DFT results

| formula | symmetry | functional | RPA atomization energy per atom [eV atom⁻¹] |
|---|---|---|---|
| HfTiN<sub>2</sub> | No. 166 | the RPA on formation and cohesion (on r2SCAN's orbitals) | 6.88 |
| Heusler ScNi<sub>2</sub>In | - | the RPA on formation and cohesion (on r2SCAN's orbitals) | 4.19 |